DFT results

LDA on r2SCAN+rVV10 geometries gives N in place of O at the 180° domain wall on (21-30) in wurtzite ZnO (an IDB* with a kink every 2½ cells, whose step moves those kinks, charge -1, one defect per 89 Å² of wall) (remark: not checked against measurements; uncorrected for its images' field, which can attract the wall) a binding energy to the wall (positive if they attract) of 0.032 eV and a size of its energy difference between the two domains of 0.000 eV.
LDA on r2SCAN+rVV10 geometries gives Ba in place of Pb at the head-to-tail 90° domain wall on (101) in tetragonal PbTiO3 (charge 0, defect at (0, 0, 0) of the non-polar parent's cell, one defect per 89 Å² of wall) (remark: not checked against measurements) a binding energy to the wall (positive if they attract) of 0.060 eV and a size of its energy difference between the two domains of 0.003 eV.
r2SCAN+rVV10 gives co-substituted Mg_Al–O_N pair at the 180° (101̄0) DW in wurtzite-phase AlN (IDB*, zigzag orientation, q = 0, defect components at r1 = (0.333, 0.667, 0) and r2 = (-0.333, 0.333, 0) (non-polar parent cell), wall cross-section 185 Å² per defect) (remark: not checked against measurements) a binding energy to the wall (positive if they attract) of 0.220 eV and a size of its energy difference between the two domains of 0.000 eV.
HSE06 on r2SCAN+rVV10 geometries gives paired Si_Hf and V_O at the 180° DW on (100) in o-Hf₀.₅Zr₀.₅O₂ (Pca2_1) (tetragonal displacement pattern reversed, zero shift between polar layers, layered cation ordering alternating along the c axis, defect pair with q = 0 at (0, 0, 0) and (0.25, -0.25, 0.25) in nonpolar parent coordinates, O site of coordination number 3, areal pair density 1/(51 Å²) on the wall) (remark: not checked against measurements; the defect partly reverses its neighbours; the wall slides freely from some places) a binding energy to the wall (positive if they attract) of 0.243 eV.